Simulation summary

Compound; Symmetry; Method; Result
LiCoFeF6; P321; r2SCAN+U; "crystal density 3.91 g cm⁻³; energy relative to competing phases 28 meV per atom"
AgScP2Se6; P-31c; r2SCAN; "crystal density 4.46 g cm⁻³; energy relative to competing phases -54 meV per atom; cohesive energy per atom 3.52 eV atom⁻¹"